DFT results

We ran r2SCAN on the (110) CoPt4 surface [No. 87] (8.6 Å thick film) and found that its E_vac − EF is 5.3 eV. When the (10-10) Pd5Sn surface [No. 155] (5.5 Å thick film) is calculated with HSE06, the E_vac − EF is 4.9 eV. When the (100) PtTa8 surface [No. 139] (19.2 Å thick film) is calculated with r2SCAN, the E_vac − EF is 4.0 eV. When an atomically thin sheet of HfNbS2Te2 [No. 10] (2L) is calculated with r²SCAN-L, the E_vac − EF is 4.8 eV. When the (10-10) AuMg4PtRh2 surface [No. 166] (6.4 Å thick film) is calculated with r2SCAN, the E_vac − EF is 4.1 eV. When the (110) surface of MgAg2Zn [Fm-3m] (4.5 Å film) is calculated with BLYP, the E_vac − EF is 3.6 eV. When an atomically thin sheet of At2CLu2 [No. 164] (2L) is calculated with r²SCAN+SOC (remark: doubtful), the E_vac − EF is 3.9 eV. When the (11-20) Al2Cu3Hf2Ni surface [No. 156] (10.4 Å thick film) is calculated with vdW-DF, the E_vac − EF is 4.2 eV.